First-principles data

* MgScZr (I4mm): PET-OMat-S (machine-learned potential) lowest q = 0 optical phonon frequency ν_opt (minus sign if imaginary) 170.0 cm^-1
* KLuO2 (P63/mmc): GGA-PBEsol lowest q = 0 optical phonon frequency ν_opt (minus sign if imaginary) 41.61 cm^-1, mean clamped-ion dielectric constant 3.752, directionally averaged long-wavelength refractive index 1.937, birefringence Δn (n_e − n_o) -0.158
* Zr4TiZn (P4/mmm): MACE-MPA-0 (machine-learned potential) (remark: doubtful: it relaxed to a cell whose proportions differ from the given one's by over 8%) lowest q = 0 optical phonon frequency ν_opt (minus sign if imaginary) 77.43 cm^-1
* MgIrZn2 (I4/mmm): GGA-PBEsol lowest q = 0 optical phonon frequency ν_opt (minus sign if imaginary) 128.0 cm^-1
* Ca6O5F (C2/m): GGA-PBEsol lowest q = 0 optical phonon frequency ν_opt (minus sign if imaginary) 190.3 cm^-1
* ScTi2Ru3 (P4/mmm): GGA-PBEsol lowest q = 0 optical phonon frequency ν_opt (minus sign if imaginary) 106.6 cm^-1
* CoPt6Ni5 (Cmmm): PET-OMat-S (machine-learned potential) lowest q = 0 optical phonon frequency ν_opt (minus sign if imaginary) 77.06 cm^-1
* CsGaSe2 (C2/c): GGA-PBEsol lowest q = 0 optical phonon frequency ν_opt (minus sign if imaginary) 25.05 cm^-1
* BaMgSnAs2 (Cmc21): GGA-PBEsol lowest q = 0 optical phonon frequency ν_opt (minus sign if imaginary) 56.25 cm^-1
* RbLiCdS2 (C2/m): GGA-PBEsol lowest q = 0 optical phonon frequency ν_opt (minus sign if imaginary) 43.95 cm^-1
* Ti2VMo2 (R-3m): MACE-MPA-0 (machine-learned potential) lowest q = 0 optical phonon frequency ν_opt (minus sign if imaginary) 169.9 cm^-1
* TiCu2Al (P63/mmc): EAM (force field) lowest q = 0 optical phonon frequency ν_opt (minus sign if imaginary) 71.62 cm^-1
* ordered Sr0.5Ca0.5Ga (Amm2): PET-OMat-S (machine-learned potential) lowest q = 0 optical phonon frequency ν_opt (minus sign if imaginary) 99.03 cm^-1
* ZrNiCuAl (F-43m): GGA-PBEsol lowest q = 0 optical phonon frequency ν_opt (minus sign if imaginary) 121.2 cm^-1
* CrCo5 (C2/m): GGA-PBEsol (remark: doubtful) lowest q = 0 optical phonon frequency ν_opt (minus sign if imaginary) 187.6 cm^-1
* CsH2I (Pmmn): LDA lowest q = 0 optical phonon frequency ν_opt (minus sign if imaginary) -189.7 cm^-1
* ScCuB (Cmcm): PET-MAD-S 1.6 (machine-learned potential) lowest q = 0 optical phonon frequency ν_opt (minus sign if imaginary) 134.9 cm^-1
* Sc2AlN3 (P21/m): GGA-PBEsol lowest q = 0 optical phonon frequency ν_opt (minus sign if imaginary) 171.0 cm^-1
* HfGeSi2O8 (Cmm2): GGA-PBEsol lowest q = 0 optical phonon frequency ν_opt (minus sign if imaginary) 50.03 cm^-1
* Mg3RhCu2 (P4/mmm): GGA-PBEsol lowest q = 0 optical phonon frequency ν_opt (minus sign if imaginary) 106.1 cm^-1
* ZrPd6Au2 (C2/m): GGA-PBEsol lowest q = 0 optical phonon frequency ν_opt (minus sign if imaginary) 73.66 cm^-1
* CsAsH2 (Cm): GGA-PBEsol lowest q = 0 optical phonon frequency ν_opt (minus sign if imaginary) 63.55 cm^-1
* NbMo (Fd-3m): PET-OMat-S (machine-learned potential) lowest q = 0 optical phonon frequency ν_opt (minus sign if imaginary) 197.3 cm^-1
* Cs4RhO4 (I4/m): GGA-PBEsol (remark: not the ground state) lowest q = 0 optical phonon frequency ν_opt (minus sign if imaginary) 48.37 cm^-1
* ZrTiPdIn (P4mm): PET-MAD-S 1.6 (machine-learned potential) lowest q = 0 optical phonon frequency ν_opt (minus sign if imaginary) 87.23 cm^-1
* BaSrBiAt (R3m): GGA-PBEsol lowest q = 0 optical phonon frequency ν_opt (minus sign if imaginary) 43.17 cm^-1
* TiV3 (Cmcm): PET-OMAD-S (machine-learned potential) lowest q = 0 optical phonon frequency ν_opt (minus sign if imaginary) 123.2 cm^-1
* Ca2ZrSnS6 (P21/c): PET-OMAD-S (machine-learned potential) lowest q = 0 optical phonon frequency ν_opt (minus sign if imaginary) 31.90 cm^-1
* Pt5Al (Cmmm): GGA-PBEsol lowest q = 0 optical phonon frequency ν_opt (minus sign if imaginary) 90.39 cm^-1
* CsNa2TaS4 (I-42m): PET-MAD-S 1.6+D3(BJ) (machine-learned potential) lowest q = 0 optical phonon frequency ν_opt (minus sign if imaginary) 53.50 cm^-1
* Ba2TmCu3O6 (P4/mmm): SevenNet-l3i5 (machine-learned potential) lowest q = 0 optical phonon frequency ν_opt (minus sign if imaginary) 46.25 cm^-1
* CsTl4I5 (Immm): PET-OMat-S (machine-learned potential) lowest q = 0 optical phonon frequency ν_opt (minus sign if imaginary) 13.89 cm^-1